Relaxed structures from a DFT study of the etch step (*GeCl)(*Si)2SiCl + Cl(g) → (*Si)2SiCl2 + *GeCl• (Cl• breaking the Si-Ge dimer bond, from the Si side) on Si0.5Ge0.5(100)-(2×1), with one Cl on each dimer atom

They can include metastable forms and reference structures, such as a clean host or a free molecule. Learned potentials proposed many of the starting structures, and made any amorphous part.

A slab (Cl9Ge28H16Si28), relaxed in r2SCAN+rVV10 with the first 32 atoms held:
81
Lattice="11.0667 0 0 0 11.0667 0 0 0 27.5" pbc="T T F"
H 3.596 0.844 6.008
H 9.13 0.837 6.005
H 4.705 1.918 6.013
H 10.255 1.961 6.027
H 0.814 3.578 6.035
H 6.37 3.603 6.013
H 1.926 4.693 6.019
H 7.489 4.716 6.039
H 9.122 6.337 6.039
H 3.593 6.367 6
H 4.722 7.495 6.027
H 10.248 7.492 6.04
H 0.82 9.111 6.042
H 6.348 9.117 6.04
H 1.931 10.231 6.012
H 7.464 10.232 6.009
Ge 2.767 0 6.954
Ge 8.3 0 6.954
Si 0 2.767 6.954
Ge 5.533 2.767 6.954
Ge 2.767 5.533 6.954
Si 8.3 5.533 6.954
Si 0 8.3 6.954
Si 5.533 8.3 6.954
Si 1.383 1.383 8.337
Ge 6.917 1.383 8.337
Si 4.15 4.15 8.337
Ge 9.683 4.15 8.337
Si 1.383 6.917 8.337
Si 6.917 6.917 8.337
Ge 4.15 9.683 8.337
Ge 9.683 9.683 8.337
Si 2.724 2.813 9.661
Si 0.048 5.515 9.704
Ge 5.521 5.541 9.721
Ge 2.744 8.284 9.74
Si 8.269 8.299 9.679
Si 5.553 11.047 9.712
Ge 0.008 0.033 9.766
Ge 8.333 2.738 9.779
Ge 4.115 1.393 10.965
Si 6.936 4.165 11.041
Ge 9.668 6.905 10.997
Si 1.362 4.12 11.125
Si 1.397 9.687 11.088
Si 9.715 1.395 11.215
Ge 4.135 6.926 11.225
Ge 6.922 9.661 11.152
Ge 5.538 2.783 12.347
Si 2.782 0.008 12.359
Si 8.288 5.53 12.358
Ge 11.055 8.302 12.426
Si 0.025 2.772 12.575
Ge 2.697 5.487 12.633
Si 5.546 8.308 12.618
Ge 8.361 11.047 12.631
Si 1.429 1.288 13.816
Si 6.951 6.812 13.815
Si 4.148 9.809 13.805
Ge 6.855 1.437 13.89
Ge 4.219 4.092 13.927
Ge 9.707 4.307 13.857
Ge 1.255 6.939 14.018
Si 9.777 9.609 13.957
Si 5.029 0.49 15.128
Ge 3.265 2.183 15.098
Ge 7.804 3.358 15.108
Si 6.042 5.072 15.122
Ge 8.688 7.789 15.135
Ge 2.34 8.909 15.09
Si 0.512 10.608 15.125
Si 10.676 6.459 15.755
Cl 10.937 4.706 16.81
Cl 7.739 8.579 16.916
Cl 0.019 0.245 16.985
Cl 3.271 8.433 16.988
Cl 5.468 0.114 17.081
Cl 2.8 2.682 17.149
Cl 8.141 2.734 17.149
Cl 5.591 5.562 17.055
Cl 0.056 7.814 17.285

A slab (Cl9Ge28H16Si28, net moment 1 μB), relaxed in r2SCAN+rVV10 with the first 32 atoms held:
81
Lattice="11.0667 0 0 0 11.0667 0 0 0 27.5" pbc="T T F"
H 3.596 0.844 6.008
H 9.13 0.837 6.005
H 4.705 1.918 6.013
H 10.255 1.961 6.027
H 0.814 3.578 6.035
H 6.37 3.603 6.013
H 1.926 4.693 6.019
H 7.489 4.716 6.039
H 9.122 6.337 6.039
H 3.593 6.367 6
H 4.722 7.495 6.027
H 10.248 7.492 6.04
H 0.82 9.111 6.042
H 6.348 9.117 6.04
H 1.931 10.231 6.012
H 7.464 10.232 6.009
Ge 2.767 0 6.954
Ge 8.3 0 6.954
Si 0 2.767 6.954
Ge 5.533 2.767 6.954
Ge 2.767 5.533 6.954
Si 8.3 5.533 6.954
Si 0 8.3 6.954
Si 5.533 8.3 6.954
Si 1.383 1.383 8.337
Ge 6.917 1.383 8.337
Si 4.15 4.15 8.337
Ge 9.683 4.15 8.337
Si 1.383 6.917 8.337
Si 6.917 6.917 8.337
Ge 4.15 9.683 8.337
Ge 9.683 9.683 8.337
Si 2.726 2.804 9.668
Si 0.047 5.513 9.698
Ge 5.537 5.532 9.718
Ge 2.754 8.28 9.735
Si 8.258 8.302 9.682
Si 5.547 11.048 9.71
Ge 0.001 0.044 9.757
Ge 8.331 2.743 9.78
Ge 4.115 1.383 10.986
Ge 9.657 6.896 10.986
Si 1.366 4.125 11.12
Si 6.938 4.163 11.062
Si 1.401 9.702 11.057
Si 9.714 1.4 11.216
Ge 4.164 6.924 11.209
Ge 6.905 9.665 11.158
Ge 5.539 2.773 12.368
Si 8.28 5.54 12.377
Ge 11.055 8.319 12.361
Si 2.77 11.055 12.373
Si 0.032 2.766 12.565
Ge 2.73 5.491 12.587
Si 5.538 8.307 12.632
Ge 8.336 11.063 12.617
Si 1.438 1.298 13.819
Si 6.969 6.845 13.849
Si 4.104 9.772 13.848
Ge 6.828 1.413 13.932
Ge 4.221 4.1 13.93
Ge 9.653 4.227 13.864
Ge 1.289 6.96 13.912
Si 9.771 9.622 13.892
Si 5.008 0.448 15.138
Ge 3.267 2.189 15.11
Ge 7.761 3.323 15.134
Si 6.039 5.093 15.127
Ge 8.814 7.777 15.093
Ge 2.257 8.863 15.093
Si 0.492 10.602 15.065
Si 10.549 6.032 15.152
Cl 11 0.068 16.978
Cl 5.556 5.621 17.042
Cl 2.682 2.703 17.119
Cl 11.012 5.537 17.077
Cl 8.253 8.326 17.105
Cl 2.758 8.357 17.124
Cl 5.471 11.005 17.06
Cl 8.281 2.834 17.172
Cl 1.54 11.01 19.316

A slab (Cl9Ge28H16Si28), relaxed in r2SCAN+rVV10 with the first 32 atoms held:
81
Lattice="11.0667 0 0 0 11.0667 0 0 0 27.5" pbc="T T F"
H 3.596 0.844 6.008
H 9.13 0.837 6.005
H 4.705 1.918 6.013
H 10.255 1.961 6.027
H 0.814 3.578 6.035
H 6.37 3.603 6.013
H 1.926 4.693 6.019
H 7.489 4.716 6.039
H 9.122 6.337 6.039
H 3.593 6.367 6
H 4.722 7.495 6.027
H 10.248 7.492 6.04
H 0.82 9.111 6.042
H 6.348 9.117 6.04
H 1.931 10.231 6.012
H 7.464 10.232 6.009
Ge 2.767 0 6.954
Ge 8.3 0 6.954
Si 0 2.767 6.954
Ge 5.533 2.767 6.954
Ge 2.767 5.533 6.954
Si 8.3 5.533 6.954
Si 0 8.3 6.954
Si 5.533 8.3 6.954
Si 1.383 1.383 8.337
Ge 6.917 1.383 8.337
Si 4.15 4.15 8.337
Ge 9.683 4.15 8.337
Si 1.383 6.917 8.337
Si 6.917 6.917 8.337
Ge 4.15 9.683 8.337
Ge 9.683 9.683 8.337
Si 2.732 2.793 9.66
Si 0.043 5.522 9.69
Ge 5.543 5.527 9.722
Ge 2.759 8.274 9.729
Si 8.27 8.294 9.671
Si 5.539 11.055 9.703
Ge 11.062 0.05 9.753
Ge 8.323 2.751 9.784
Ge 4.12 1.383 11.008
Ge 9.66 6.893 11.004
Si 1.403 9.704 11.037
Si 1.361 4.121 11.085
Si 6.934 4.166 11.09
Ge 6.911 9.67 11.12
Si 9.71 1.404 11.217
Ge 4.171 6.92 11.212
Ge 0 8.343 12.349
Ge 5.532 2.776 12.402
Si 8.284 5.544 12.399
Si 2.757 11.039 12.362
Si 0.029 2.79 12.536
Ge 8.311 0.001 12.588
Ge 2.74 5.452 12.556
Si 5.575 8.303 12.6
Si 1.46 1.342 13.76
Ge 1.209 6.854 13.845
Si 9.731 9.607 13.845
Si 4.201 9.831 13.783
Ge 9.655 4.221 13.884
Si 6.961 6.848 13.866
Ge 6.825 1.398 13.956
Ge 4.222 4.122 13.973
Ge 2.723 8.373 14.973
Si 0.064 11.035 15.004
Ge 3.272 2.181 15.103
Ge 7.737 3.335 15.131
Si 6.052 5.104 15.135
Ge 8.815 7.772 15.086
Si 5.013 0.455 15.159
Si 10.517 6.015 15.178
Cl 1.31 9.874 16.343
Cl 10.092 1.046 16.377
Cl 3.533 7.594 16.79
Cl 2.612 2.586 17.129
Cl 0.022 5.547 17.089
Cl 5.772 5.471 17.129
Cl 8.32 8.395 17.102
Cl 5.46 10.931 17.071
Cl 8.021 3.088 17.275

A slab (Cl9Ge28H16Si28, net moment 1 μB), relaxed in r2SCAN+rVV10 with the first 32 atoms held:
81
Lattice="11.0667 0 0 0 11.0667 0 0 0 27.5" pbc="T T F"
H 3.596 0.844 6.008
H 9.13 0.837 6.006
H 4.704 1.918 6.013
H 10.255 1.961 6.027
H 0.814 3.578 6.035
H 6.37 3.603 6.013
H 1.926 4.693 6.019
H 7.489 4.716 6.039
H 9.122 6.337 6.039
H 3.593 6.368 6
H 4.722 7.494 6.027
H 10.248 7.492 6.04
H 0.82 9.111 6.042
H 6.348 9.117 6.04
H 1.931 10.231 6.012
H 7.464 10.232 6.009
Ge 2.767 0 6.954
Ge 8.3 0 6.954
Si 0 2.767 6.954
Ge 5.533 2.767 6.954
Ge 2.767 5.533 6.954
Si 8.3 5.533 6.954
Si 0 8.3 6.954
Si 5.533 8.3 6.954
Si 1.383 1.383 8.337
Ge 6.917 1.383 8.337
Si 4.15 4.15 8.337
Ge 9.683 4.15 8.337
Si 1.383 6.917 8.337
Si 6.917 6.917 8.337
Ge 4.15 9.683 8.337
Ge 9.683 9.683 8.337
Si 2.725 2.793 9.663
Si 0.039 5.519 9.696
Ge 5.538 5.531 9.719
Ge 2.754 8.278 9.734
Si 8.27 8.3 9.675
Si 5.541 11.056 9.708
Ge 11.064 0.047 9.761
Ge 8.329 2.745 9.786
Ge 4.105 1.378 11.004
Ge 9.666 6.91 11.003
Si 1.345 4.103 11.092
Si 6.935 4.166 11.073
Si 1.401 9.701 11.056
Ge 6.929 9.685 11.126
Si 9.711 1.402 11.228
Ge 4.165 6.923 11.208
Ge 5.531 2.773 12.381
Si 8.281 5.549 12.384
Ge 0.006 8.337 12.386
Si 2.759 11.035 12.392
Ge 2.712 5.453 12.537
Ge 8.333 0.001 12.631
Si 0.026 2.769 12.58
Si 5.577 8.329 12.58
Si 1.445 1.293 13.833
Si 6.965 6.88 13.831
Si 4.17 9.775 13.807
Ge 4.184 4.104 13.92
Ge 9.626 4.227 13.894
Ge 1.279 6.895 13.878
Si 9.773 9.617 13.912
Ge 6.833 1.438 13.963
Ge 2.519 8.6 15.046
Si 5.012 0.452 15.142
Ge 3.265 2.188 15.126
Ge 7.665 3.418 15.147
Si 5.97 5.163 15.082
Ge 8.806 7.778 15.107
Si 10.538 6.03 15.163
Si 0.054 11.04 15.21
Cl 9.82 1.309 16.068
Cl 3.275 7.866 16.924
Cl 0.895 10.261 16.93
Cl 5.576 5.63 17.027
Cl 2.658 2.672 17.145
Cl 11.034 5.555 17.089
Cl 8.271 8.357 17.121
Cl 5.456 10.98 17.064
Cl 7.875 3.239 17.306

A slab (Cl9Ge28H16Si28), relaxed in r2SCAN+rVV10 with the first 32 atoms held:
81
Lattice="11.0667 0 0 0 11.0667 0 0 0 27.5" pbc="T T F"
H 3.596 0.844 6.008
H 9.13 0.837 6.005
H 4.705 1.918 6.013
H 10.255 1.961 6.027
H 0.814 3.578 6.035
H 6.37 3.603 6.013
H 1.926 4.693 6.019
H 7.489 4.716 6.039
H 9.122 6.337 6.039
H 3.593 6.367 6
H 4.722 7.495 6.027
H 10.248 7.492 6.04
H 0.82 9.111 6.042
H 6.348 9.117 6.04
H 1.931 10.231 6.012
H 7.464 10.232 6.009
Ge 2.767 0 6.954
Ge 8.3 0 6.954
Si 0 2.767 6.954
Ge 5.533 2.767 6.954
Ge 2.767 5.533 6.954
Si 8.3 5.533 6.954
Si 0 8.3 6.954
Si 5.533 8.3 6.954
Si 1.383 1.383 8.337
Ge 6.917 1.383 8.337
Si 4.15 4.15 8.337
Ge 9.683 4.15 8.337
Si 1.383 6.917 8.337
Si 6.917 6.917 8.337
Ge 4.15 9.683 8.337
Ge 9.683 9.683 8.337
Si 2.732 2.793 9.66
Si 0.043 5.522 9.691
Ge 5.543 5.527 9.722
Ge 2.759 8.274 9.729
Si 8.269 8.294 9.671
Si 5.539 11.055 9.703
Ge 11.062 0.05 9.753
Ge 8.323 2.751 9.784
Ge 4.12 1.384 11.007
Ge 9.66 6.893 11.004
Si 1.403 9.704 11.037
Si 1.362 4.12 11.085
Si 6.934 4.166 11.09
Ge 6.911 9.67 11.12
Si 9.71 1.404 11.217
Ge 4.17 6.92 11.213
Ge -0.001 8.343 12.348
Ge 5.532 2.776 12.402
Si 8.284 5.544 12.4
Si 2.757 11.04 12.361
Si 0.029 2.789 12.536
Ge 8.312 0.001 12.588
Ge 2.74 5.452 12.557
Si 5.574 8.303 12.6
Si 1.46 1.342 13.761
Ge 1.208 6.855 13.843
Si 9.73 9.607 13.845
Si 4.2 9.832 13.782
Ge 9.656 4.221 13.884
Si 6.961 6.847 13.867
Ge 6.826 1.398 13.956
Ge 4.222 4.122 13.975
Ge 2.722 8.374 14.969
Si 0.064 11.034 15.003
Ge 3.273 2.18 15.104
Ge 7.738 3.334 15.131
Si 6.053 5.103 15.136
Ge 8.815 7.772 15.086
Si 5.014 0.454 15.158
Si 10.518 6.015 15.178
Cl 1.312 9.872 16.342
Cl 10.095 1.045 16.379
Cl 3.537 7.59 16.782
Cl 2.611 2.583 17.13
Cl 0.023 5.547 17.089
Cl 5.776 5.469 17.132
Cl 8.32 8.395 17.103
Cl 5.461 10.928 17.07
Cl 8.024 3.083 17.275
